At the a learned potential, harmonic, on a structure that the potential relaxed and DFT didn't level, SrHg₂ZnTe₄ (I4̄2m) (element: Sr) shows a lowest zone-center optical phonon frequency (MLIP, imaginary shown as negative) of 15 cm-1, a MLIP highest zone-center phonon frequency without the non-analytical correction of 184 cm-1, a minimum phonon frequency over cell-doubling q-points with a machine-learned interatomic potential (negative values denote imaginary frequencies) of -13 cm-1, a largest imaginary phonon frequency from a machine-learning potential (given as negative, 0 if none) of -14 cm-1 and a highest phonon wavenumber calculated with a machine-learning force field of 194 cm-1.